Task: estimate the HSE06-D3(BJ)//r2SCAN+rVV10 result for the reaction SiHCl(g) → SiHCl* (addition to dangling bonds; the Si atom bridges the two sites) at two neighbouring rebonded atoms at a step's foot (bare Si and bare Si) on clean Si(001)-(2×1) with rebonded SB steps (4.73 nm² supercell) (remark: not checked against measurements; a structure isn't fully relaxed; the steps were kept buckled, though a level form with spins is lower in some methods).
Answer: product energy referenced to the separated reactants -3.66 eV

Q: What does transition-state theory on r2SCAN+rVV10 give for the reaction C6H6N* + H2O → aniline + OH* at a full inhibitor layer of aniline (bound by aniline + OH* → C6H6N* + H2O; 4.5 per nm²) on amorphous Al₂O₃ with 7.2×10¹⁴ OH/cm² (surface cell area 1.11 nm², p = 10 Pa) (remark: this method missed its lab check on layers' densities and losses; a higher saddle may lie on the way; one patch of a glass that a learned potential made; the loss may only thin the layer; the slab has a lower form)?
A: The log10 of the net rate per site in s⁻¹ at 150 °C, ignoring competing reactions is -3.1, the log10 of the net rate per site in s⁻¹ at 250 °C, ignoring competing reactions is -2.3, the log10 of the net rate per site in s⁻¹ at 350 °C, ignoring competing reactions is -1.8 and the log10 of the net rate per site in s⁻¹ at 450 °C, ignoring competing reactions is -1.5.

Q: What does r2SCAN+rVV10//rev-vdW-DF2 give for CH₂CHC(O)CHCCHC* + O* → CHCHC(O)CHCCHC* + OH* on Ni(111) (remark: the same calculation in rev-vdW-DF2 missed its lab check)?
A: The E_act vs. separately adsorbed reactants is 1.37 eV.

Q: What does r2SCAN+rVV10//rev-vdW-DF2 give for the reaction SiClF* → SiCl* + F* on Si-terminated C49-TiSi2(021) (axes a < c < b) (remark: the same calculation in rev-vdW-DF2 missed its lab check)?
A: The activation energy from the adsorbed reactant is 1.02 eV.

Q: What does r2SCAN + T-matrix and Boltzmann transport give for Ge_Al in zinc-blende AlAs (F4̄3m) (net charge +1 per defect, number density 1 x 10^20/cm^3, scattering by free charge carriers excluded) (remark: this method missed its lab check on dopants that give free carriers; the defect's scattering is probably a little low)?
A: The lattice thermal conductivity κL at 200 K is 85.4 W/(m K), the lattice thermal conductivity κL at 400 K is 45.9 W/(m K) and the lattice thermal conductivity κL at 600 K is 30.9 W/(m K).

Q: What does scalar-relativistic Hartree-Fock give for the Ta–Bi pair (neutral atoms, isolated) (unrestricted formalism, lowest electronic state obtained) (remark: unlike r2SCAN's)?
A: The N↑ − N↓ at 1.1 Å separation is 2, the N↑ − N↓ at 1.6 Å separation is 4 and the N↑ − N↓ at 1.8 Å separation is 4.

Q: What does transition-state theory on ωB97M-V//r2SCAN+rVV10 give for the reaction [CH3O3S]* + Ru(EtCp)2 → EtCp* + [CH3O3S]Ru(EtCp) (Ru(EtCp)2 = bis(ethylcyclopentadienyl)ruthenium) at a full inhibitor layer of methanesulfonic acid (bound by MeSO3H + NH2* → CH3SO3* + NH3; 3.4 per nm²) on amorphous Si₃N₄, surface groups: 4.3 NH₂/nm² + 4.3 NH/nm² (surface cell area 1.16 nm², p = 10 Pa) (remark: not checked against measurements; from a constrained structure, not a true saddle; its edge-sharing tetrahedra may be unusually reactive; one patch of a glass that a learned potential made; the slab has a lower form; with estimated vibrations)?
A: The log10 of the forward rate constant from the adsorbed state (s⁻¹) at 250 °C is -43.5.

Task: estimate the scalar-relativistic MP2 result for the V–Cr pair (neutral atoms, isolated) (lowest-lying state found, measured from the free-atom dissociation limit) (remark: not checked against measurements; far from CCSD(T), as second order isn't enough).
Answer: V(r = 1 Å) 42.67 eV, V(r = 1.1 Å) 18.76 eV, V(r = 1.2 Å) 3.584 eV and V(r = 1.8 Å) 0.746 eV

Task: estimate the BEEF-vdW on rev-vdW-DF2 geometries result for an ordered monolayer of the thiol C12H10S (R-SH → RS* + ½ H2, R = biphenyl-4-yl) on adsorbate-free TiN(100) (remark: not checked against measurements; a small difference, which magnifies errors).
Answer: ΔE_rxn per additional molecule for a coverage change from 3.20 to 3.74 nm⁻² (exothermic if negative) -0.4 eV and ΔE_rxn per additional molecule for a coverage change from 3.74 to 4.48 nm⁻² (exothermic if negative) 0.2 eV

Q: What does harmonic transition-state theory on rev-vdW-DF2 give for the reaction Ru(acac)2(CO)2* → Ru(acac)2(CO)* + CO* on Ru(0001) precovered with 5.7 NH per nm² (1.59 nm² cell, acac: acetylacetonate) (remark: this method missed its lab check on clean surfaces' barriers; may be too fast, as any rise to the separated fragments isn't counted)?
A: The log10(kf/s⁻¹) at 200 °C is 11.1, the log10(kf/s⁻¹) at 300 °C is 11.3 and the log10(kf/s⁻¹) at 400 °C is 11.5.

Task: estimate the RPBE result for a near-interface Si dangling bond backed by three O, SiO₂ on Si₀.₇₅Ge₀.₂₅(001) strained to Si (3.6 Å into the amorphous SiO2 from interface 2, total charge 0, reaction: Si• + H2 → Si-H + H) (remark: one path at one site in one model; the products have a lower arrangement; the same calculation in HSE06 missed its lab check).
Answer: reverse energy barrier 0.00 eV and reaction energy, ΔE 0.57 eV

Task: estimate the transition-state theory on r2SCAN-D4//PBE0-D3(BJ) result for the gas-phase reaction Al(OiPr)3 + H2S → Al(OiPr)2(SH) + iPrOH (remark: not checked against measurements; the saddle lies below the separated products; the reactants first form a complex; the barrier from the reactants' complex may be much higher).
Answer: lg(k′/s⁻¹) at 200 °C and 100 Pa coreactant partial pressure, pseudo-first-order 6.2, lg(k′/s⁻¹) at 300 °C and 100 Pa coreactant partial pressure, pseudo-first-order 5.6 and lg(k′/s⁻¹) at 400 °C and 100 Pa coreactant partial pressure, pseudo-first-order 5.1

Q: What does r2SCAN-D4/SMD//B3LYP-D4 with no outer waters and a literature proton hydration energy give for the reaction [Cu(H₃SiO₄)(H₂O)₅]⁺ ⇌ [Cu(H₃SiO₄)(OH)(H₂O)₃] + H₂O + H⁺ in aqueous solution (ligand, in any protonation state: silicate) (remark: the same calculation in ωB97M-V/SMD missed its lab check; the method's mean absolute error on like measurements is 4.0 log units)?
A: The pKa (25 °C) is 5.3.

Task: estimate the LAK with a full core hole on r2SCAN geometries result for an O atom (neighbours In at 2.14 Å (which has 5 O), In at 2.18 Å (6 O), In at 2.29 Å (4 O), In at 2.34 Å (6 O); 2.76 Å from the defect) at an O vacancy (charge 0; the missing O was bonded to 3 In; nearest metals In at 1.7 Å, In at 2.0 Å, In at 2.1 Å, In at 3.7 Å and In at 3.7 Å) in amorphous ternary oxide containing indium and gallium in a mole ratio of 3 to 1 (broadening of 1 eV, energy axis shifted so the ZnO peak matches experiment) (remark: such values missed their lab check; a learned potential made the glass; the structure isn't a minimum in HSE06; it may ionize in a larger cell).
Answer: O K-edge XANES onset energy at σ = 0.25 Mb 531.16 eV, centre of gravity of the oxygen K-edge X-ray absorption spectrum over 528–548 eV 537.62 eV, O K-edge XAS peak position (1st of 3 peaks) 533.3 eV, photon energy of O K-edge absorption peak 2 of 3 535.3 eV and O K-edge XAS peak energy E_peak (3rd of 3) 537.3 eV

Q: What does ωB97X-D3(BJ) give for the gas-phase oxidative addition RhCp(CO) + Si2H6 → Rh(SiH3)2Cp(CO)?
A: The Hirshfeld charge q_Rh in reactant 1 is 0.22 e, the length of the reacting Si–Si bond in the second reactant is 2.33 Å, the Mayer bond order of the reacting Si–Si bond in the second reactant is 0.95 and the reaction-site Si charge in the second reactant from Hirshfeld population analysis is 0.2 e.

Task: estimate the HSE06 result for a nearest-neighbor B_Si–Mg_Si pair in alpha-quartz SiO₂ (charge -2, spin 1/2, about C1 symmetry, nucleus: O with 1 B at 1.47 Å and 1 Mg at 2.00 Å, with the most spin).
Answer: p contribution to the site's PAW-sphere spin magnetisation 0.704 electrons